r²SCAN run on a-InGaZnO4 cooled at a rate of 270 × 10¹² K/s, O atom (neighbours Zn at 1.96 Å (which has 4 O), Zn at 2.02 Å (4 O), Zn at 2.06 Å (4 O), In at 2.22 Å (5 O)), melt-quench model no. 6, without defects (remark: not checked against measurements; a learned potential made the glass) finished: initial-state ΔBE(O 1s) vs. the O mean in the defect-free film = 0.40 eV
LAK + Boltzmann transport with a constant mean free path run on YMgZn [P-62m, no. 189], DFT-r2SCAN optimised crystal structure (remark: not checked against measurements) finished: orbital MR (B ⊥ I, Bλ = 100 T nm, three-axis average) = 2.8 %, orbital MR (B ⊥ I, Bλ = 1000 T nm, three-axis average) = 60 %, three-axis-averaged longitudinal orbital magnetoresistance at Bλ = 100 T·nm = 1.4 %, three-axis-averaged longitudinal orbital magnetoresistance at Bλ = 1000 T·nm = 27 %